First-principles data

Within ωB97X-D3(BJ), the homogeneous gas reaction MoOCl4 + SiH2 → MoO(SiH2Cl)Cl3 (bond insertion) is found to have a Mo-Cl distance (reacting bond in the first reactant) of 2.27 Å, a Mo-Cl Mayer bond order (reacting bond in the first reactant) of 1.09 and a Hirshfeld charge on the Mo in the first reactant of 0.82 e.

isolated Y atom on a suspended pristine 1T-TiS2 monolayer (TS for passing through the sheet) was studied in r2SCAN+rVV10, where its deformation energy of the sheet equals 5.37 eV.

An O atom (neighbours Ga at 1.90 Å (which has 4 O), Zn at 1.96 Å (3 O), Zn at 2.11 Å (5 O), In at 2.14 Å (5 O); 2.59 Å from the defect) at an O vacancy holding one H (charge +1; as H on metal; the missing O was bonded to 2 In and 2 Zn; nearest metals Zn at 2.0 Å, In at 2.1 Å, In at 2.4 Å, Zn at 2.6 Å and Zn at 3.1 Å) in a-InGaZnO (In:Ga:Zn = 3:1:1) was studied in LAK on r2SCAN geometries (remark: such values missed their lab check; a learned potential made the glass), where its quadrupole coupling C_Q of ¹⁷O equals 2.58 MHz and its field-gradient asymmetry η equals 0.23.

Y incorporated on the Si sublattice in β-silicon nitride (charge 0, spin 1/2, about Cs symmetry, nucleus: N with 3 Si at 1.71 to 1.74 Å, 2.71 Å from the atom with the most spin, mean of 2 alike) was studied in r2SCAN on HSE06 geometries (remark: in a test radical the isotropic part was over 25% off the all-electron value), where its isotropic ¹⁴N hyperfine coupling a equals 1.32 MHz and its axial ¹⁴N hyperfine coupling b (A∥ = a + 2b) equals 1.94 MHz.

A C atom (in C2H5; bonded to 3 H and C) of reacted EtI (split into C2H5 (on Ru) and I (on Ru)) on clean Ru(0001) (θ = 0.99 nm⁻²) was studied in RPBE ΔSCF on r2SCAN+rVV10 geometries (remark: not checked against measurements; other products may be lower), where its core-level C 1s binding-energy shift (relative to C bonded to 3 H and C in gaseous EtI, after adding the adsorbate-free surface's work function) equals -1.79 eV.

Within r2SCAN ΔSCF on r2SCAN+rVV10 geometries, an O atom (bonded to 3 Ir of the surface) of reacted N2O (split into N2 (on Ir) and O (on Ir)) on Ir(111), with a quarter layer of O in fcc hollows (2×2) (coverage 0.98 per nm²) (remark: not checked against measurements; other products may be lower) is found to have a core-level O 1s binding-energy shift (relative to O bonded to N in gaseous N2O, after adding the adsorbate-free surface's work function) of -6.26 eV, an initial-state part of the O 1s shift (relative to O bonded to N in gaseous N2O, after adding the adsorbate-free surface's work function) of -0.24 eV and a final-state (screening) part of the O 1s shift (relative to O bonded to N in gaseous N2O, after adding the adsorbate-free surface's work function) of -6.02 eV.

The reaction As (adatom) + Si (top layer) → As (top layer) + Si (adatom) (an adatom's exchange into the top layer) on clean Si(001)-2×1 at an in-plane strain of −3.0% (2.22 nm² slab cell) was studied in r2SCAN+rVV10 (remark: not checked against measurements; a bare dimer is flat rather than buckled in some state), where its reaction energy equals 0.03 eV.

Within rev-vdW-DF2, solid Hf(C13H14Si)(NMe2)2 (C13H14Si has SMILES c1c[cH-]c([Si]2(c3cc[cH-]c3)CCC2)c1) (molecular solid in P-1, primitive cell of 2 formula units, assumed to pack like the corresponding zirconium compound) is found to have a density of 1.837 g/cm³.

Within ωB97M-V/SMD//B3LYP-D4 with 12 explicit outer waters, [FeCl2(H2O)4]+ in water (octahedral coordination, spin sextet) is found to have a total intrinsic atomic orbital charge on the outer waters of 0.49 e.

The band of the bend of OH bonded to three Mg (the higher in wavenumber of 2 such; 4 modes per cell) at the reacting site after the step O-H* + HfCl4 → O-HfCl3* + HCl on hydroxylated MgO(111), with 13.1 bridging OH per nm² (lateral cell size 0.9 nm²) was studied in rev-vdW-DF2 (remark: such values missed their lab check in r2SCAN+rVV10; the product may have lower forms), where its harmonic wavenumber (intensity-weighted mean) equals 736 cm-1.

Within ωB97M-V//ωB97X-D3(BJ), the gas-phase silylation Ti(N(CH3)2)3Cp + Si2H6 → Ti(N(CH3)2)2(SiH3)Cp + SiH3N(CH3)2 is found to have a Eckart tunneling factor at the highest transition state (100 °C) of 1, a Eckart tunneling factor at the highest transition state (200 °C) of 1, a Eckart tunneling factor at the highest transition state (300 °C) of 1 and a Eckart tunneling factor at the highest transition state (400 °C) of 1.

non-crystalline In-Zn oxide with In and Zn in a 1:5 molar ratio was studied in DD-PBE0 (remark: a learned potential made the glass; larger cells give narrower gaps), where its theoretical gap with tail states equals 2.76 eV.

Within RPBE//rev-vdW-DF2, cleavage of iodine from surface-bound MoOI3, with MoOI2 and I both staying adsorbed, on tetragonal MoSi2(112) terminated by silicon (remark: the saddle has no imaginary mode on a rigid slab; the barrier may be too low, as DFT didn't follow the whole path) is found to have an activation barrier from the adsorbed reactant of 0.24 eV.

Within r2SCAN on r2SCAN+rVV10 geometries, one He atom in HfSiO4 in non-crystalline form (remark: not checked against measurements; a learned potential made the glass) is found to have a barrier to permeation (highest point of the easiest path through the glass, relative to the free gas, median over 5 cells) of 0.53 eV and a barrier to diffusion (highest point of the easiest path through the glass, relative to the lowest site, median over 5 cells) of 0.51 eV.

the gas-phase reaction Ca(dmap)2 + H2O → Ca(OH)(dmap) + Hdmap (dmap: 1-dimethylamino-2-propoxo) was studied in ωB97M(2)//PBE0-D3(BJ) (remark: not checked against measurements; the saddle lies below the separated products; the reactants first form a complex; the barrier from the reactants' complex may be much higher), where its activation enthalpy at 298 K (one step, from separated reactants) equals -93.9 kJ/mol.

the gas-phase reaction Hf(CH3O)(MeCp)2(CH3) + cyclo[NHSiH2NHSiH2] → Hf(NHSiH2NHSiH2OCH3)(MeCp)2(CH3) (second reactant: a molecular model of a silazane ring of two Si; surface modeled: silicon nitride) was studied in ωB97X-D3(BJ) (remark: a structure keeps a stray imaginary mode), where its transition-state entropy at 298 K and 1 bar (relative to the separated reactants, singlet path, step 2 of 2) equals -218.6 J/(mol K) and its zero-point contribution to the transition-state enthalpy (relative to the separated reactants, singlet path, step 2 of 2) equals 12.6 kJ/mol.

LiIrGa2 in Fm-3m was studied in r2SCAN with spin–orbit coupling + Boltzmann transport (remark: the same calculation in r2SCAN missed its lab check), where its phonon-limited resistivity at 295 K equals 19.5 μΩ cm, its phonon-limited resistivity at 373 K equals 24.8 μΩ cm and its phonon-limited resistivity at 673 K equals 45.1 μΩ cm.

Within a mean-field microkinetic model on r2SCAN+rVV10//rev-vdW-DF2 (worse than guessing on published processes), thermal ALD of TaN on N-terminated ε-TaN(10-11) from TaF5, then H2, then NH3 (doses: 10 Pa for 2 s then 100 Pa for 10 s then 100 Pa for 10 s, with 5 s purges) (remark: this model missed its lab check; the model lacks some of a nitride's states, so a lack of growth may be false; self-limited growth, off the film's composition; the amount may depend on the film's assumed reach) is found to have a net N growth per cycle (400 °C) of 0.87 atoms/nm² and a net Ta growth per cycle (400 °C) of 0.57 atoms/nm².

Within HSE06+D3(BJ)//r2SCAN+rVV10, a 4-atom Cu cluster on hydroxylated monoclinic HfO2(-111), with 2.3 terminal OH and 2.3 bridging OH per nm² (most stable cluster geometry obtained, surface reaction not included) (remark: the same calculation in r2SCAN+rVV10 missed its lab check) is found to have a binding energy per atom against isolated adatoms (positive if bound) of 1.23 eV, a binding energy per atom against free atoms (positive if bound) of 2.31 eV and an energy to split into adsorbed clusters of 2 and 2 atoms of 0.86 eV.

Within r2SCAN, wurtzite GaN with La on 8.33% of the cation sites ((0001) film at -1% biaxial strain, one quasi-random Ga44La4N48 cell, single domain) (remark: not checked against measurements) is found to have an elastic constant C11 of 315 GPa, an elastic constant C12 of 140 GPa, an elastic constant C13 of 106 GPa, an elastic constant C33 of 346 GPa and an elastic constant C44 of 78 GPa.

Within ωB97M-V//ωB97X-D3(BJ), the gas-phase dissociation AuMe(CNMe)⁺ → Au(CNMe) + CH3⁺ (CNMe: methyl isocyanide) (remark: not checked against measurements) is found to have a dissociation energy at 0 K of 5.03 eV.

Within a collision-limit estimate on CCSD(T)//PBE0-D3(BJ) with Lindemann falloff, the gas-phase reaction WOBr4 → WOBr3 + Br (remark: not checked against measurements) is found to have a log10 of an upper bound on the rate constant in s⁻¹ (300 °C, in 100 Pa of N2) of -2.1.

Within PBE0-D3(BJ)//ωB97X-D3(BJ), the gas-phase dissociative ionization e⁻ + SiH3(CH2tBu) → SiH2(CH2tBu)⁺ + H + 2 e⁻ (remark: not checked against measurements) is found to have a thermochemical threshold energy at 0 K of 10.45 eV.

The complex formed by C incorporated on the Si sublattice and interstitial O in α-quartz silicon dioxide (charge -1, spin 1/2, about C1 symmetry, nucleus: O with 2 Si at 1.58 to 1.71 Å, 2.34 Å from the atom with the most spin) was studied in r2SCAN on HSE06 geometries (remark: this charge is never the stable one; in a test radical the isotropic part was over 25% off the all-electron value), where its isotropic ¹⁷O hyperfine coupling a equals -18.4 MHz and its axial ¹⁷O hyperfine coupling b (A∥ = a + 2b) equals -8.18 MHz.

Within transition-state theory on r2SCAN+rVV10, the reaction O-H* + AlMe3 → O-AlMe2* + CH4 (AlMe3 = trimethylaluminium) at a full inhibitor layer of (dimethylamino)trimethylsilane (bound by SiMe3(NMe2) + H* → SiC3H9* + C2H7N; 2.7 per nm²) on amorphous Al2O3 surface with an OH density of 7.2 nm⁻² (10 Pa gas pressure, 1.11 nm² cell) (remark: not checked against measurements; one patch of a glass that a learned potential made; the slab has a lower form; with estimated vibrations) is found to have a log10 of the rate constant of desorption of the gaseous product in s⁻¹ (250 °C) of 12.6 and a log10 of the reaction probability per collision (250 °C) of -3.6.

Within r2SCAN, the complex formed by Be incorporated on the Ga sublattice and a H interstitial defect in zinc-blende gallium(III) arsenide (charge 0, C3v symmetry, local vibrational mode: the 4th highest of 4) is found to have a harmonic wavenumber of 328 cm-1.

Within HSE06 on r2SCAN geometries, a Ga atom (bonded to 5 O; 3.58 Å from the defect) at an O vacancy holding one H (charge -1; as H on metal; the missing O was bonded to 1 In, 1 Ga and 2 Zn; nearest metals Zn at 1.6 Å, Zn at 1.9 Å, Ga at 2.2 Å, In at 2.6 Å and Ga at 3.0 Å) in a-InGaZnO4 model prepared by cooling at 3 K/ps (remark: such values missed their lab check; a learned potential made the glass; metals trap two of the electrons, and in HSE06 such forms are almost never as stable as charge +1) is found to have a quadrupole coupling C_Q of ⁷¹Ga of -16.9 MHz.

An In atom (bonded to 5 O; 3.74 Å from the defect) at interstitial H (charge -1; as a hydroxyl; nearest metals Zn at 2.5 Å, In at 2.5 Å, In at 2.5 Å, In at 2.7 Å and Zn at 2.9 Å) in a-InGaZnO (In:Ga:Zn = 4:2:3) was studied in r2SCAN (remark: such values missed their lab check, which had only other elements; a learned potential made the glass; it may ionize in a larger cell; metals trap two of the electrons, and in HSE06 such forms are almost never as stable as charge +1), where its quadrupole coupling C_Q of ¹¹⁵In equals 227 MHz and its field-gradient asymmetry η equals 0.36.

Within PBEsol ΔSCF on r2SCAN+rVV10 geometries, a Cl atom (in Cl2Si; bonded to Si, and to Rh of the surface) of reacted SiH2Cl2 (split into Cl2Si (on Rh) and 2 × H (on Rh)) on clean Rh(111) (θ = 1.01 nm⁻²) (remark: its lab check passed, but had no case like this; other products may be lower) is found to have a core-level Cl 2p3/2 binding energy (from the Fermi level, calibrated to one measured line) of 198.82 eV.

Within HSE06 on r2SCAN+rVV10 geometries, untwisted double-layer MoS2 with staggered AbA BcB stacking order (sites labeled bottom to top, uppercase for anions and lowercase for cations) (remark: not checked against measurements) is found to have a theoretical band gap of 1.7 eV.

the H3PO4-aided aqueous reaction of water with the SiO2 model cluster Si(OSiH3)2Cl-OSiH3 that breaks the Si–O bond (plus 3 explicit H2O, etchant conc. 1 M, proceeding associatively) was studied in ωB97M-V/SMD//B3LYP-D4 (remark: this method missed its lab check; a structure keeps a stray imaginary mode), where its Gibbs energy of the first intermediate relative to the separated reactants (adduct, 25 °C) equals 42.7 kJ/mol.

the reaction 8 Al(C2H5)3(g) + RuCl2(CO)3(g) → RuAl6(s) + 2 AlCl(g) + 12 C2H4(g) + 12 C2H6(g) + 3 CO(g) was studied in CCSD(T) with measured sublimation enthalpies and rev-vdW-DF2's formation energy of the solid, where its reaction enthalpy at 298 K equals 0.63 eV.